First-principles data

We ran HSE06 on N-decorated O vacancy near the interface of amorphous SiO2 on amorphous InGaZnO4 (z = 1.2 Å into amorphous InGaZnO4, with z = 0 at interface 2) (remark: one site in one model; includes a wider rearrangement of the stack; this method missed its lab check) and found that its Fermi level above the amorphous InGaZnO4 VBM at which charge states +2 and 0 have equal formation energy is 1.28 eV.

When an O vacancy with added NH near the interface of amorphous Al2O3 on amorphous InGaZnO4 (0.6 Å into the amorphous Al2O3 from interface 1) is calculated with r2SCAN (remark: one site in one model; the glass itself may hold the carrier; the passivant doesn't stay bonded at the defect; the same calculation in HSE06 missed its lab check), the Fermi level above the amorphous InGaZnO4 VBM at which charge states +1 and 0 have equal formation energy is 0.58 eV.

When interstitial H atom in the vicinity of the a-HfO2/a-InGaZnO4 interface (1.0 Å inside a-InGaZnO4 from interface 2, coordinated by 1 O (q = +1) or by 1 Hf and 2 Zn (q = -1)) is calculated with HISS (remark: one site in one model; one charge is only metastable; the same calculation in HSE06 missed its lab check), the Fermi level above the amorphous InGaZnO4 VBM at which charge states +1 and -1 have equal formation energy is 4.66 eV.